Computed values

## the gas-phase reaction As(NEt2)3 → AsH(NEt2)2 + EtN=CHMe
ωB97M-V//PBE0-D3(BJ) results
remark: not checked against measurements
one-step activation enthalpy at 298 K: 306.7 kJ/mol
one-step activation free energy at 298 K and 1 bar: 309 kJ/mol
one-step activation free energy at 500 K and 1 bar: 310 kJ/mol
one-step activation free energy at 700 K and 1 bar: 309 kJ/mol

## am-HfO₂ with 6.7 F per nm² of surface, etch step *HfF5 + *O + HF(g) + H2O(g) → *HfF5-F + *O-H + H2O(g) (HF splitting its H-F bond over HfF5 and O, with H2O as the proton's relay), at a site where one Hf atom starts bonded to F at 1.89, F at 2.06, F at 2.09, F at 2.15, F at 2.16, O at 1.96 Å, 1.19 nm² cell
HSE06-D3(BJ)//r2SCAN+rVV10 results
remark: not checked against measurements; a barrierless path may exist; a higher saddle may lie on the way; a lower path may exist; one patch of a glass that a learned potential made; one site of one small amorphous model; the saddle may be that of another motion; the surface is metastable, as it has a lower form
activation energy Ea, referenced to the adsorbed state: 0.90 eV
energy of the TS referenced to the separated reactants: -0.94 eV
reverse reaction barrier with the products still adsorbed: 0.45 eV

## *Al(Me-amd)Cl → *AlCl + *Me-amd on NiAl(110) (Al/Ni termination), Me-amd: N,N'-dimethylacetamidinate
rev-vdW-DF2 results
remark: this method puts whole depositions too far uphill
surface reaction energy ΔE, each adsorbate in its own cell: 0.54 eV

## clean Cu₂O(111) surface, ordered monolayer of the amine C10H6F17N (R-NH2 → RNH2*, R = 1H,1H,2H,2H-perfluorodecyl), 3.23 molecules per nm², 1 per cell
rev-vdW-DF2 results
remark: a non-stoichiometric surface may be more stable; includes a rearrangement of the surface
number of tail bonds in the gauche conformation: 0 per cell
mean molecule–substrate bond count: 1 per molecule
adsorbate nitrogen to surface copper bond length: 1.95 Å

## wurtzite CoO(0001) with 5.7 bridging OH per nm² (a model of cobalt's native oxide), inhibitor layer of 3-hexyne (bound by hexyne + H* → C6H11*), 1.40 nm² cell, 0.7 molecules per nm²
r2SCAN+rVV10 results
remark: this layer may not form
mean C-Co bond length to the surface: 2.14 Å
mean C-O bond length to the surface: 1.29 Å
average Bader charge on each molecule's largest adsorbed fragment: 0.63 e
change in cell dipole moment relative to the uninhibited surface, positive with the positive end outward: 0.12 e Å

## Ir in Fm-3m, F on Ir's site
GGA-PBEsol results
remark: not checked against measurements; may not be converged with the cell's size
relative formation energy of F (most stable site = 0): 0.00 eV

## cubic NTi in No. 225, in tension along [100], other stresses relaxed
r²SCAN results
remark: not checked against measurements; in r2SCAN an instability sets in before the peak
engineering strain corresponding to the ideal tensile strength: 15 %

## Hf vacancy in freestanding monolayer 1T-HfSe₂
r2SCAN+rVV10 results
remark: depends on the cell's size; not checked against measurements
E_f (q = 0) vs. hcp Hf: 6.68 eV
energy of formation when neutral, hafnium-rich environment: 6.68 eV
energy of formation when neutral, selenium-rich environment: 2.27 eV

## gas-phase dissociative electron attachment e⁻ + GaH(NMe2)2 → GaH(NMe2)⁻ + NMe2
r2SCAN-D4//ωB97X-D3(BJ) results
remark: not checked against measurements
0 K thermochemical threshold energy: 1.67 eV

## tetragonal α-cristobalite SiO₂(101) slab covered by 2.4 OSi(CH3)3 and 2.4 OH per nm², etch step (*O)Si(CH3)3 + HF(g) → (*O)SiF(CH3)2 + CH4(g) (HF replacing CH3), 1.63 nm² cell
ωB97M-V//r2SCAN+rVV10 results
remark: r2SCAN+rVV10 missed its lab check on barriers
activation energy Ea, referenced to the adsorbed state: 1.73 eV
energy of the TS referenced to the separated reactants: 1.36 eV
reverse reaction barrier with the products still adsorbed: 3.27 eV

## TiSi(210) slab with one Al atom substituted at the Ti site 0.8 Å below its Si/Ti-terminated surface, axes b < c < a
r2SCAN+rVV10 on rescaled rev-vdW-DF2 geometries results
remark: the same calculation in rev-vdW-DF2 missed its lab check on pure metals
substitutional formation energy E_form (Al supplied by solid aluminum, Ti removed to solid titanium): 1.90 eV
segregation energy relative to the equivalent site 5.1 Å below the surface (negative if this site is favored): -0.99 eV

## wurtzite-type Al₀.₇₅Sc₀.₂₅N doped with zinc on 2.08% of the cation sites and oxygen on 2.08% of the anion sites, stress-free, one quasi-random Al35Sc12ZnN47O cell, uniform polarization reversal through the layered hexagonal structure
HSE06 on r2SCAN+rVV10 geometries results
theoretical E_gap (at the transition state): 3.14 eV

## a-InGaZnO (In:Ga:Zn = 1:1:2), O vacancy (charge +1; the missing O was bonded to 1 Ga and 2 Zn; nearest metals Ga at 1.9 Å, Zn at 2.1 Å, Zn at 2.5 Å, Zn at 3.2 Å and Ga at 3.3 Å)
r²SCAN results
remark: not checked against measurements; a learned potential made the glass; this form is never the stable one in HSE06
rms EPR linewidth ΔB_rms (whole pattern, In, Ga and H hyperfine structure): 75.9 mT
standard deviation σ of the entire In, Ga and H hyperfine pattern in ESR after removing the nucleus with the largest contribution: 9.0 mT
normalized participation ratio of the spin density (~160-atom cell): 0.036

## otherwise hydrogen-covered (0001̄) face of 4H-SiC with bilayer steps, reaction N2(g) → N2* (addition to dangling bonds; one N atom bonds to each site) at two neighbouring atoms of a step's edge (bare Si and bare Si), 2.62 nm² cell
transition-state theory on r2SCAN+rVV10 results
remark: this method missed its lab check on barriers; a spin crossing wasn't calculated; a structure isn't fully relaxed; its electronic state is in doubt
log10 of the gas-surface reaction rate in s⁻¹ per free site at a reactant gas pressure of 1 Torr and 1100 °C: 3.4
log10 of the gas-surface reaction rate in s⁻¹ per free site at a reactant gas pressure of 1 Torr and 1350 °C: 3.5
log10 of the gas-surface reaction rate in s⁻¹ per free site at a reactant gas pressure of 1 Torr and 1600 °C: 3.6

## H_i near the interface of Si₀.₅Ge₀.₅ pseudomorphically grown on Si(001), 0.0 Å into the Si from interface 1, bonded to 1 Ge + 1 Si at charge +1, bonded to 1 Si at charge -1
TASK results
remark: one site in one model; the same calculation in HSE06 missed its lab check
Hubbard U of the defect level, U_eff, with q = 0 as the middle charge state: -0.36 eV

## gaseous SiH2(OEt), name: ethoxodihydridosilicon
r2SCAN-D4//ωB97X-D3(BJ) results
remark: not checked against measurements
vertical ionization potential: 8.03 eV
adiabatic IE: 7.03 eV
EA_vert: 0.44 eV
adiabatic electron affinity: 1.16 eV
VDE of the anion: 1.84 eV